PBE0-D3(BJ) on r2SCAN+rVV10 geometries gives the reaction Si-Si + H2O → Si-OH + H-Si of one molecule with one Si-Si bond in amorphous hydrogenated silicon with 10 at.% hydrogen content (simulated as H$_{12}$Si$_{108}$) (at one representative 2.34 Å bond, attacked Si coordinated to 4 Si, leaving Si coordinated to 4 Si at 106°, 106° and 109° to that bond) (remark: barely checked against measurements; a learned potential made the glass; other bonds change too; some cells of the glass have a lower form; probably about 0.2 eV too low, to judge by coupled cluster on molecules; the highest of 2 saddles; a higher saddle may lie on the way) an energy of the activated complex relative to the free gas and the bare glass of 2.05 eV.
scalar-relativistic LDA gives a pair of neutral Al and La atoms in vacuum (spin-polarized (unrestricted), lowest state found) (remark: unlike r2SCAN's) a net number of unpaired spins at a separation of 0.25 Å of 4 and a net number of unpaired spins at a separation of 0.7 Å of 2.
PBEsol ΔSCF on r2SCAN+rVV10 geometries predicts that an Al atom (bonded to 2 C and Cl, and to O of the surface) of intact adsorbed AlMe2Cl on hydroxylated MgO(111) surface with 13.1 bridging OH groups per nm² (surface coverage 1.09 nm⁻²) (remark: its lab check passed, but had no case like this; its calibration, in a metal, may not carry over) has a BE(Al 2p3/2) relative to E$_{vac}$ of the surface prior to adsorption (single-line experimental calibration) of 76.39 eV.
r2SCAN molecular dynamics gives one impact of a neutral 25 eV Cl atom on adsorbate-free Ru(0001) (perpendicular incidence, nominal impact point 0.1 Å from the topmost Ru, incidence axis 0.10 Å from Ru in the top layer and 1.48 Å from Ru 2.0 Å below that layer, T$_{s}$ = 0 K, depth zero at the host's topmost atom and increasing into the bulk) (remark: one trajectory, not a mean) a kinetic energy of the impinging particle at a simulation time of 38.6 fs of 7.82 eV.
r2SCAN gives amorphous Ta$_{2}$N with one Ta atom replaced by P (averaged over the different sites) (remark: not checked against measurements; a learned potential made the glass; only 2 sites gave a value; sites were chosen for an easy hop of the host's atom) a jump barrier into an adjacent tantalum vacancy of 0.71 eV.
transition-state theory with Eckart tunneling on ωB97M-V//ωB97X-D3(BJ) gives gas-phase HCl activation by IrCl(CO)3 through oxidative addition to yield IrHCl2(CO)3 (remark: this method missed its lab check on rates; may be far slower at low pressure) a log₁₀[k$_{∞}$(100 °C)/(cm³ molec⁻¹ s⁻¹)] of -25.7, a log₁₀[k$_{∞}$(200 °C)/(cm³ molec⁻¹ s⁻¹)] of -23.1, a log₁₀[k$_{∞}$(300 °C)/(cm³ molec⁻¹ s⁻¹)] of -21.4 and a log₁₀[k$_{∞}$(400 °C)/(cm³ molec⁻¹ s⁻¹)] of -20.1.
r2SCAN predicts that an N dangling bond (backed by two Si) near the interface of Si3N4 on the polar faces of Al0.25Ga0.75N (3.3 Å into the amorphous Si3N4 from interface 2, the N face, (000-1), of Al0.25Ga0.75N against Si3N4, total charge 0, reaction: N• + H2 → N-H + H) (remark: one path at one site in one model; the released atom ends up bonded, not free; the reactants have a lower arrangement; not checked against measurements) has a relative energy of the initial state (zero: separated neutral dangling bond and H$_{2}$ gas molecule) of 0.57 eV.
rev-vdW-DF2 predicts that isolated B adatom on an unsupported hBN monolayer (remark: not checked against measurements) has a binding energy of the free neutral atom to the sheet (positive if bound) of 0.68 eV.
r2SCAN+rVV10 predicts that a gain peak (mostly the Ge-H stretch of GeH bonded to Ge and two Si) in the infrared difference spectrum (after less before, reacting groups only, field normal to the surface, 20 cm-1 line width) of the step SiH4(g) → SiH3* + H* (at the two atoms of one dimer (bare Ge and bare Ge)) on Si(001)-(2×1) slab with the remaining surface sites passivated by hydrogen (in-plane cell area of 2.4 nm²) (remark: not checked against measurements; this method's intensities are noisy on Si and Ge, and weak ones by twofold or more; the product may have lower forms) has an IR intensity increase ΔI per cell, as one line of the same peak height of 23 km/mol.
LAK on r2SCAN geometries predicts that the nearest metal to an H on metal at interstitial H (charge -1) in In-Ga-Zn oxide (amorphous, 1:1:2 metal atomic ratio) (remark: such values missed their lab check; a learned potential made the glass; some sites include a lasting rearrangement of the glass; most sites probably have a lower form) has an arithmetic mean of the unsigned ⁷¹Ga quadrupole couplings C_Q (eQV_zz/h) at 5 such gallium sites of 17.0 MHz, a minimum absolute ⁷¹Ga quadrupolar coupling constant C_Q among 5 sites where that atom is Ga of 16.0 MHz, an absolute ⁷¹Ga C_Q (highest of 5 sites where that metal is Ga) of 19.6 MHz and a 1σ spread in the absolute ⁷¹Ga quadrupole coupling constant C_Q across 5 sites where the atom is Ga of 1.5 MHz.
r2SCAN + Boltzmann transport with a constant relaxation time predicts that Cs$_{2}$Cu$_{5}$Se$_{4}$ in Cmcm (r2SCAN-optimized geometry with lattice parameters a < c < b) (remark: this method missed its lab check on Hall coefficients for a constant mean free path; a component's sign depends on the scattering that is assumed; so anisotropic that a polycrystal's value can lie far from the mean; numerically unsure, as it hardly conducts in one direction) has a 295 K ordinary Hall coeff. (low field, B along a, − for electrons, + for holes) of 44.0 ×10⁻¹⁰ m³/C, an ordinary low-field Hall coefficient R$_{H}$ for B ∥ b at 295 K (negative for electrons) of 10.1 ×10⁻¹⁰ m³/C, a R$_{H}$ (ordinary, B → 0, B ∥ c, T = 295 K, negative if electron-like) of -8.73 ×10⁻¹⁰ m³/C and a 295 K ordinary Hall coeff. (low field, avg. over directions, − for electrons, + for holes) of 15.1 ×10⁻¹⁰ m³/C.
scalar-relativistic r2SCAN predicts that a pair of neutral Be and C atoms in vacuum (lowest electronic state found, classical scattering, repulsive part of the potential, vs. center-of-mass energy) (remark: not checked against measurements) has a diffusion cross section at 100 eV of 0.904 Å², a diffusion cross section at 300 eV of 0.384 Å², a diffusion cross section at 1000 eV of 0.130 Å² and a diffusion cross section at 3000 eV of 0.0365 Å².